DFT results

Compound & Method & Remark & Result \\
\hline
MoOCl$_{2}$ on Mo(110) & detailed balance with unit sticking on rev-vdW-DF2 & this method missed its lab check on binding energies; some starts fell apart, so it may be short-lived & log10 of the desorption rate constant in s⁻¹ (200 °C) -34.7; log10 of the desorption rate constant in s⁻¹ (300 °C) -25.4; log10 of the desorption rate constant in s⁻¹ (400 °C) -18.9 \\
Si(ads) on Ru(10-11) & rev-vdW-DF2 & - & shortest bond from adsorbate Si to surface Ru 2.39 Å \\